First-principles data

crystal  space group  system  theory  remark  result
layered hexagonal (held flat) GaN with Gd on 16.7% of the cation sites  -  clamped to the wurtzite phase's (0001) plane at +2% biaxial strain, one quasi-random Ga40Gd8N48 cell  HSE06 on r²SCAN+rVV10 geometries  this method missed its lab check; 4f levels left out  calculated bandgap (counting any defect levels) 2.50 eV
tantalum at the symmetric [-111] tilt boundary Σ7 (321) of bcc molybdenum  -  substituting for Mo, 1.08 solute atoms per nm²  LAK + Landauer transport  the same calculation in r2SCAN missed its lab check on pure metals' clean boundaries; may not be converged  ΔRA relative to the clean boundary 0.039 fΩ m²; specific resistance 0.841 fΩ m²; mean electron reflectance 49.1 %; Landauer conductance per unit area 0.5836 ×10¹⁵ S/m²
aqueous-phase [Y(C5H7O2)(H2O)6]2+  -  dodecahedral, singlet, ligand bound by 2 carbonyl O; ligand, in any protonation state: acetylacetonate  ωB97M-V/SMD//B3LYP-D4 with no outer waters  -  lowest Wiberg bond order from Y to the ligand's carbonyl O 0.41; highest Wiberg bond order from Y to the ligand's carbonyl O 0.44; lowest Y–O(H2O) WBI 0.28; max. WBI(Y–OH2) 0.31
CH3C(C)CH adsorbed on N-terminated ε-TaN(10-11)  -  -  rev-vdW-DF2  -  adsorbate net charge from Bader charge analysis -0.83 e; adsorption-induced work function change at a coverage of one adsorbate per 1.12 nm² -0.41 eV; largest harmonic frequency of the adsorbed species 3050 cm⁻¹
α-quartz SiO2  P3221  O self-interstitial (O_i), charge -2, C1 symmetry, local vibrational mode: the only one, mainly a stretch of Si-O, in a phonon gap  HSE06 at r²SCAN's lattice  its lab check passed, but had no case like this; may lie within the host's longitudinal optical band  harmonic vibrational frequency (72-site supercell, single k-point) 939 cm⁻¹
NH* → H* + N* on the Si-terminated PtSi(011) surface (b < a < c setting)  -  -  RPBE//rev-vdW-DF2  the surface itself rearranges  intrinsic activation energy of the surface step, from the adsorbed reactant 1.99 eV
bare Ru(0001) surface  -  reaction [C5H7O2]* + MoCl5 → Cl* + [C5H7O2]MoCl4* at a full inhibitor layer of acetylacetone (enol) (bound by Hacac → C5H7O2* + ½ H2; 2.5 per nm²), 1.57 nm² cell, gas at 10 Pa  transition-state theory on rev-vdW-DF2//r²SCAN+rVV10  not checked against measurements; from a constrained structure, not a true saddle; the adsorbed precursor is ionized, so this holds only at about one per cell; the top may be a constrained point on the way into the layer; with estimated vibrations  Arrhenius activation energy of the surface reaction starting from the adsorbed state at 400 °C 0.61 eV; log10 of the rate constant from the adsorbed state in s⁻¹ at 400 °C 7.6; log10 of the gross forward rate per site in s⁻¹ at 400 °C, not corrected for the reverse reaction 4.1
polar orthorhombic (Pca21) ZrO2 with Fe on 6.25% of the cation sites and compensating vacancies on 1.56% of the O sites  -  stress-free, one quasi-random Zr30Fe2O63 cell  r²SCAN  -  average clamped static dielectric constant 27.4; ε11^S (static, a = long axis) 22.3; εb at fixed strain (static) 28.4; low-frequency dielectric constant along [001], the polar axis, at constant strain 31.4
the reaction TaHF4* + H* → TaF4* + H2* on Al-terminated Al3Ta(110)  -  -  r²SCAN+rVV10//rev-vdW-DF2  this method puts whole depositions too far uphill  energy change of the surface reaction, each species adsorbed on its own 0.22 eV
gaseous Hf(OH)  -  name: hydroxohafnium  ωB97M-V//ωB97X-D3(BJ)  not checked against measurements; an electronic state is unsure; more diffuse functions might bind the anion more; the ion is at best metastable  adiabatic electron affinity EA_ad -0.16 eV
AuAl2  Fm-3m  slip by 1/2[1-10] on (111), between atomic planes 1.74 Å apart  LDA on r²SCAN geometries  not checked against measurements  γ_usf with in-plane atomic positions held fixed and relaxation along the plane normal 1377 mJ/m²
a single Ta adatom at a B step (with a triangular microfacet) of Cu(111)  -  -  transition-state theory on RPBE with r²SCAN+rVV10's prefactor  the same calculation in r2SCAN+rVV10 missed its lab check on barriers; the adatom is metastable, as it's lower once it enters or rearranges the surface; functionals disagree on its spin; the prefactor is assumed, and may be tenfold off; only a scale, as the barrier is under 3 kT  push-out rate per path for descending the step at 25 °C 4.1e+11 s⁻¹; push-out rate per path for descending the step at 100 °C 5.4e+11 s⁻¹; push-out rate per path for descending the step at 250 °C 7.3e+11 s⁻¹; push-out rate per path for descending the step at 400 °C 8.6e+11 s⁻¹